DFT results

Formula  Symmetry  Theory  Result
Mg4NiGe  P4/nbm  r²SCAN  density 3.35 g/cm³; energy above competing phases 33 meV/atom; cohesive energy 2.77 eV/atom; states at Fermi level 0.25 per eV per atom
Zn8(NH2)8ClF7  P1, no. 1  r²SCAN  density 3.24 g/cm³; energy above competing phases 9 meV/atom; cohesive energy 3.37 eV/atom
Lu2I5Cl  F222, no. 22  r²SCAN  density 3.91 g/cm³; energy above competing phases 23 meV/atom; cohesive energy 3.74 eV/atom
Zn4Si8O17(BO3)2  P1, no. 1  r²SCAN  density 2.89 g/cm³; energy above competing phases 51 meV/atom; cohesive energy 5.90 eV/atom